According to DFT (PBEsol), Rb2MgSiS4 in I-42m has a lowest optical phonon frequency at Γ (imaginary shown as negative) of 56.15 cm⁻¹.